Calculated properties

When YCd [Cmcm] is calculated with r2SCAN meta-GGA, the net spin moment is 0.2 μB per atom.
When manganese diiodide [Pnnm] is calculated with r2SCAN+U+rVV10, the net spin moment is 0.0 μB per atom.
When LiCuCrF<sub>6</sub> [C2] is calculated with r2SCAN+U, the net spin moment is 0.2 μB per atom.
When BaSe2 [C2/c] is calculated with DFT (PBE), the net spin moment is 0.0 μB per atom.
We ran r2SCAN+rVV10 on U<sub>3</sub>Os<sub>3</sub>Sb<sub>4</sub> [I-42d] and found that its net spin moment is 0.2 μB per atom.
When zirconium nitride fluoride [P2<sub>1</sub>/c] is calculated with r2SCANh, the net spin moment is 0.0 μB per atom.
When Sr<sub>3</sub>CrO<sub>5</sub> [Pmmm] is calculated with r2SCAN+U (remark: the magnetic order is undecided), the net spin moment is 0.0 μB per atom.
When Li<sub>2</sub>SrCrN<sub>3</sub> [Pbca] is calculated with r2SCAN meta-GGA, the net spin moment is 0.0 μB per atom.
We ran HSE06 hybrid DFT on CsLuO<sub>2</sub> [P6<sub>3</sub>/mmc] and found that its net spin moment is 0.0 μB per atom.
When CsRh<sub>3</sub>Se<sub>5</sub> [C2/m] is calculated with r2SCAN+rVV10, the net spin moment is 0.0 μB per atom.
We ran DFT (PBE) on PrRe<sub>2</sub>Si<sub>2</sub> [Imma] (remark: 4f moments left out) and found that its net spin moment is 0.0 μB per atom.
When NaBaLa<sub>3</sub>O<sub>6</sub> [R-3c] is calculated with r2SCANh, the net spin moment is 0.0 μB per atom.